With r2SCAN+rVV10, we obtain for the band of the Si-H stretch of SiH bonded to three Si (one mode per cell) at the reacting site after the step SiH3Cl(g) → SiH2Cl* + H* (at neighbouring atoms of two dimers in one row (bare Si and bare Ge)) on clean Si(001)-2×1 (2.4 nm² cell) (remark: the product may have lower forms) a mean length of the bonds involved in the stretch of 1.493 Å and a longitudinal Cartesian force constant between the bonded atoms of 16.0 eV/Å². Calculations on Si at the Σ9 (111)/(-1-15)[1-10] asymmetric tilt grain boundary in fcc Cu (substituting on the most open Cu site, one solute atom per 1.00 nm²) with DFT-r2SCAN (remark: this method missed its lab check) yield a ΔE_seg (bulk Cu substitutional reference, negative = exothermic segregation) of 0.04 eV.